Crystal  Symmetry  Case  Theory  Density of states within about 0.4 eV of the Fermi energy [states/eV per atom]
LaPdGa  P-6m2  neutral Pd interstitial, 36-atom cell  DFT-PBEsol  0.727